Simulation summary

Q: What does r2SCAN give for interstitial H in non-crystalline InGaZnO$_4$ (O–(2 Ga, 1 Zn) sites, mean value) (remark: a learned potential made the glass; not checked against measurements)?
A: The energy relative to the average O site (charge +1) is -0.02 eV.